Q: What does PBEsol give for cubic CaHgBi in #216?
A: The lowest optical phonon at the zone centre (negative if imaginary) is 83.52 cm⁻¹.

Q: What does PBE give for Ba2TiSnO6 in Pmm2 (-2.4% biaxial strain in the (100) plane)?
A: The theoretical smallest direct gap is 2.453 eV.